compound & system & functional & d(H_ads–Ru_surf), shortest [Å] & sum of the Bader net atomic charges over the adsorbed molecule [e] \\
\hline
(0001) surface of ruthenium with all fcc hollow sites occupied by hydrogen atoms & bis(cyclopentadienyl)ruthenium adsorbed, 1.01 nm² supercell & r2SCAN+rVV10 & 3.01 & 0.06 \\